At the HSE06 (partly with r2SCAN force constants) + T-matrix and Boltzmann transport level, interstitial Zn in C (space group Fd-3m) (neutral, 1e20 defects/cm³) (remark: the same calculation in r2SCAN missed its lab check; from a small supercell, whose images affect the defect strongly) shows a mean phonon-defect scattering rate τ⁻¹ at a frequency of 4 THz of 3.1 ns⁻¹, a mean phonon-defect scattering rate τ⁻¹ at a frequency of 6 THz of 79 ns⁻¹, a mean phonon-defect scattering rate τ⁻¹ at a frequency of 8 THz of 530 ns⁻¹, a mean phonon-defect scattering rate τ⁻¹ at a frequency of 12 THz of 200 ns⁻¹, a mean phonon-defect scattering rate τ⁻¹ at a frequency of 16 THz of 200 ns⁻¹ and a mean phonon-defect scattering rate τ⁻¹ at a frequency of 24 THz of 160 ns⁻¹. According to HSE06 (partly with r2SCAN force constants) + T-matrix and Boltzmann transport, a substitutional Pb impurity in silicon (neutral defects at 1e20 cm⁻³) (remark: the same calculation in r2SCAN missed its lab check) has a mean phonon-defect scattering rate τ⁻¹ at a frequency of 1 THz of 1.9 ns⁻¹, a mean phonon-defect scattering rate τ⁻¹ at a frequency of 1.5 THz of 31 ns⁻¹, a mean phonon-defect scattering rate τ⁻¹ at a frequency of 2 THz of 900 ns⁻¹, a mean phonon-defect scattering rate τ⁻¹ at a frequency of 3 THz of 46 ns⁻¹, a mean phonon-defect scattering rate τ⁻¹ at a frequency of 4 THz of 70 ns⁻¹ and a mean phonon-defect scattering rate τ⁻¹ at a frequency of 6 THz of 89 ns⁻¹.